DFT results

TS2 (Si–N hydrolysis assisted by NH3, Si nitride model cluster Si(NH2)3-N(SiH3)2, aqueous phase), 3 further explicit waters, etchant at 1 mol/L, associative path; at this point: H transfer by ωB97M-V/SMD//B3LYP-D4 => Wiberg bond index of the Si–N bond to the leaving group 0.66, intrinsic atomic orbital (IAO) charge on the Si center 1.69 e, intrinsic atomic orbital (IAO) charge of the departing nitrogen -1.32 e
sixth transition state in the aqueous cleavage of the Si-N bond of Si(NH2)2(OH)-NHSiH3 (a cluster model of silicon nitride) by HF2⁻ with NH4⁺, 3 further explicit waters, etchant at 1 mol/L, its parts already together, associative path; at this point: Si-N breaks by ωB97M-V/SMD//B3LYP-D4 => Wiberg bond index of the Si–N bond to the leaving group 0.17, intrinsic atomic orbital (IAO) charge on the Si center 1.86 e, intrinsic atomic orbital (IAO) charge of the departing nitrogen -0.98 e
the second intermediate in the aqueous cleavage of the Si-N bond of Si(SiH3)(NH2)2-NHSiH3 (a cluster model of silicon-rich nitride) by acid hydrolysis with H3O⁺, 3 further explicit waters, etchant at 1 mol/L, associative path; at this point: adduct by ωB97M-V/SMD//B3LYP-D4 => Wiberg bond index of the Si–N bond to the leaving group 0.71, intrinsic atomic orbital (IAO) charge on the Si center 1.37 e, intrinsic atomic orbital (IAO) charge of the departing nitrogen -1.13 e, Wiberg bond index (WBI) for the new Si-O bond 0.56
the second transition state in the aqueous cleavage of the Si-N bond of Si(OSiH3)2(OH)-NHSiH3 (a cluster model of silicon oxynitride) by HF with H3O⁺, 3 further explicit waters, etchant at 1 mol/L, its parts already together, associative path; at this point: Si-N breaks by ωB97M-V/SMD//B3LYP-D4 => Wiberg bond index of the Si–N bond to the leaving group 0.18, intrinsic atomic orbital (IAO) charge on the Si center 1.95 e, intrinsic atomic orbital (IAO) charge of the departing nitrogen -0.98 e
Si(NH2)3-NHSiH3(aq), before the bond indicated by the dash is attacked by ωB97M-V/SMD//B3LYP-D4 => Wiberg bond index of the Si–N bond to the leaving group 0.74, intrinsic atomic orbital (IAO) charge on the Si center 1.74 e, intrinsic atomic orbital (IAO) charge of the departing nitrogen -1.20 e, E_HOMO -9.282 eV, LUMO energy (may be a diffuse state) 0.824 eV
the second intermediate in the aqueous cleavage of the Si-N bond of Si(NHSiH3)(OSiH3)(OH)-NHSiH3 (a cluster model of silicon oxynitride) by HF with H3O⁺, 3 further explicit waters, etchant at 1 mol/L, its parts already together, associative path; at this point: adduct by ωB97M-V/SMD//B3LYP-D4 => Wiberg bond index of the Si–N bond to the leaving group 0.72, intrinsic atomic orbital (IAO) charge on the Si center 1.84 e, intrinsic atomic orbital (IAO) charge of the departing nitrogen -1.15 e, Wiberg bond index (WBI) for the new Si-F bond 0.49
third intermediate in the aqueous cleavage of the Si-N bond of SiF3-NHSiH3 (a cluster model of silicon nitride) by water (helped by acetic acid), 3 further explicit waters, etchant at 1 mol/L, associative path; at this point: adduct by ωB97M-V/SMD//B3LYP-D4 => Wiberg bond index of the Si–N bond to the leaving group 0.45, intrinsic atomic orbital (IAO) charge on the Si center 2.00 e, intrinsic atomic orbital (IAO) charge of the departing nitrogen -0.95 e, Wiberg bond index (WBI) for the new Si-O bond 0.74
intermediate in the aqueous cleavage of the Si-N bond of Si(NHSiH3)3-NH2 (a cluster model of silicon nitride) by HCl, 3 further explicit waters, etchant at 1 mol/L, its parts already together, associative path; at this point: adduct by ωB97M-V/SMD//B3LYP-D4 => Wiberg bond index of the Si–N bond to the leaving group 0.48, intrinsic atomic orbital (IAO) charge on the Si center 1.62 e, intrinsic atomic orbital (IAO) charge of the departing nitrogen -0.77 e, Wiberg bond index (WBI) for the new Si-Cl bond 0.42